Computed values

1. tetragonal Zn$_{4}$Cu$_{3}$Ag (P4/mmm), Ag$_{Cu}$[0] (site 2 of 3), 32-atom host supercell, chemical potentials taken from the elemental phases: r2SCAN+SOC (remark: doubtful: it includes the strain energy of another functional's geometry) defect formation energy 0.1 eV
2. MgCu4Sn-type Ni$_{4}$PrMg, Mg$_{Ni}$[0], 24-atom host supercell, chemical potentials taken from the elemental phases: PBEsol defect formation energy 1.1 eV
3. La5Ge2Te (Fmmm), neutral Ge vacancy (site 1 of 2), 32-atom cell, from the pure elements: r2SCAN+SOC (remark: doubtful: it includes the strain energy of another functional's geometry) defect formation energy 2.7 eV
4. Sc7CoCl12 (R-3), neutral Co-on-Cl antisite (site 1 of 2), 40-atom cell, from the pure elements: PBEsol defect formation energy 5.6 eV